{"formula": "ordered MgS0.8Te0.2", "sg": "I-4m2, No. 119", "case": "+1.5% biaxial strain in the (001) plane", "xc": "HSE06", "remark": "without LO-TO splitting", "maximum zone-center phonon frequency (no LO-TO splitting) [1/cm]": 379}